DFT-PBEsol gives the (001) face of barium disulfide in Cmcm, No. 63 (9.0 Å thick) an average nearest-neighbour interatomic distance of 2.456 Å, a distance between the top and bottom atomic planes of the slab of 5.974 Å and a minimum interatomic distance of 2.126 Å. DFT-PBE gives the (11-20) face of sodium yttrium oxide in R-3m, No. 166 (6.8 Å thick) an average nearest-neighbour interatomic distance of 2.196 Å, a distance between the top and bottom atomic planes of the slab of 4.826 Å and a minimum interatomic distance of 2.133 Å. DFT-PBEsol gives the (001) face of TiGeSi in C2/c, No. 15 (10.8 Å thick) an average nearest-neighbour interatomic distance of 2.556 Å, a distance between the top and bottom atomic planes of the slab of 9.027 Å and a minimum interatomic distance of 2.484 Å. DFT-PBE predicts that the (11-20) face of AgCuAl2 in R3m, No. 160 (7.2 Å thick) has an average nearest-neighbour interatomic distance of 2.586 Å, a distance between the top and bottom atomic planes of the slab of 5.859 Å and a minimum interatomic distance of 2.447 Å. DFT-PBEsol predicts that a (010) film of TiPtSi2 (around 11 Å in thickness, indices relative to the ordered structure's axes, outermost Si exchanged for Al) has an average nearest-neighbour interatomic distance of 2.498 Å, a separation of the outermost nuclei along the surface normal of 10.11 Å and a nearest-neighbour distance from a substitution site to the rest of the slab of 2.584 Å. DFT-PBEsol gives the (100) face of CeMn2Ge2 in I4/mmm, No. 139 (3.9 Å thick) (remark: doubtful) an average nearest-neighbour interatomic distance of 2.496 Å, a distance between the top and bottom atomic planes of the slab of 2.620 Å and a minimum interatomic distance of 2.389 Å. DFT-r2SCAN gives the (010) surface of In3PAsSb in Imm2 (6.6 Å film) an average nearest-neighbour interatomic distance of 2.636 Å, a distance between the top and bottom atomic planes of the slab of 5.199 Å and a minimum interatomic distance of 2.561 Å. DFT-PBEsol gives the (010) face of ordered Hf0.2Zr0.8N in Immm, No. 71 (9.1 Å thick) an average nearest-neighbour interatomic distance of 2.194 Å, a distance between the top and bottom atomic planes of the slab of 6.938 Å and a minimum interatomic distance of 2.105 Å. DFT-r2SCAN predicts that the (10-10) face of Ta2NbP3 in P-62m, No. 189 (14.8 Å thick) has an average nearest-neighbour interatomic distance of 2.504 Å, a distance between the top and bottom atomic planes of the slab of 13.51 Å and a minimum interatomic distance of 2.447 Å. DFT-PBEsol predicts that the (11-20) face of CoCu in P-6m2, No. 187 (4.9 Å thick) has an average nearest-neighbour interatomic distance of 2.350 Å, a distance between the top and bottom atomic planes of the slab of 3.632 Å and a minimum interatomic distance of 2.301 Å. DFT-PBEsol gives the (010) face of antimony telluride in Immm, No. 71 (9.4 Å thick) an average nearest-neighbour interatomic distance of 2.983 Å, a distance between the top and bottom atomic planes of the slab of 6.067 Å and a minimum interatomic distance of 2.929 Å. DFT-PBEsol predicts that the (010) face of TiW in Cmmm, No. 65 (11.3 Å thick) has an average nearest-neighbour interatomic distance of 2.679 Å, a distance between the top and bottom atomic planes of the slab of 9.075 Å and a minimum interatomic distance of 2.624 Å. DFT-PBEsol predicts that the (110) face of cubic boron arsenide in F-43m, No. 216 (5.1 Å thick) has an average nearest-neighbour interatomic distance of 2.042 Å, a distance between the top and bottom atomic planes of the slab of 3.781 Å and a minimum interatomic distance of 2.029 Å. DFT-PBEsol predicts that the (001) face of TaGeSi in C2, No. 5 (20.0 Å thick) has an average nearest-neighbour interatomic distance of 2.577 Å, a distance between the top and bottom atomic planes of the slab of 18.62 Å and a minimum interatomic distance of 2.524 Å. DFT-PBE predicts that the (11-20) surface of HfVN2 in P-6m2 (8.9 Å film) has an average nearest-neighbour interatomic distance of 2.053 Å, a distance between the top and bottom atomic planes of the slab of 7.599 Å and a minimum interatomic distance of 1.918 Å. DFT-r2SCAN gives the (10-10) surface of InAlAs2 in P-3m1 (10.0 Å film) an average nearest-neighbour interatomic distance of 2.638 Å, a distance between the top and bottom atomic planes of the slab of 9.052 Å and a minimum interatomic distance of 2.527 Å. DFT-PBE predicts that the (001) face of Hf5Te4 in I4/m, No. 87 (5.7 Å thick) has an average nearest-neighbour interatomic distance of 2.865 Å, a distance between the top and bottom atomic planes of the slab of 4.303 Å and a minimum interatomic distance of 2.826 Å. DFT-PBEsol gives the (100) face of Ag2InN2I in I-4m2, No. 119 (8.5 Å thick) an average nearest-neighbour interatomic distance of 2.276 Å, a distance between the top and bottom atomic planes of the slab of 7.162 Å and a minimum interatomic distance of 2.052 Å. DFT-PBEsol gives the (001) face of cobalt antimony sulfide in P2_13, No. 198 (11.5 Å thick) an average nearest-neighbour interatomic distance of 2.284 Å, a distance between the top and bottom atomic planes of the slab of 10.14 Å and a minimum interatomic distance of 2.142 Å. DFT-r2SCAN predicts that the (100) face of ZrMoIr2Si2 in Pmn2_1, No. 31 (3.8 Å thick) has an average nearest-neighbour interatomic distance of 2.471 Å, a distance between the top and bottom atomic planes of the slab of 2.756 Å and a minimum interatomic distance of 2.392 Å. DFT-PBE predicts that the (110) face of CsCl-type ruthenium aluminide (8.5 Å thick) has an average nearest-neighbour interatomic distance of 2.589 Å, a distance between the top and bottom atomic planes of the slab of 6.332 Å and a minimum interatomic distance of 2.584 Å. DFT-PBEsol predicts that the (100) face of Ga3NSb2 in I-4m2, No. 119 (3.9 Å thick) has an average nearest-neighbour interatomic distance of 2.247 Å, a distance between the top and bottom atomic planes of the slab of 4.268 Å and a minimum interatomic distance of 1.839 Å. DFT-PBEsol gives the (100) face of ScTaB2 in Pmn2_1, No. 31 (9.4 Å thick) an average nearest-neighbour interatomic distance of 2.070 Å, a distance between the top and bottom atomic planes of the slab of 8.267 Å and a minimum interatomic distance of 1.736 Å. PBE+D3(BJ) predicts that a sheet of BiSbSe2Te in C2/m, No. 12 (2 layers thick) has an average nearest-neighbour interatomic distance of 2.882 Å, a separation of the outermost nuclei along the surface normal of 16.91 Å and an average interlayer spacing of 9.653 Å.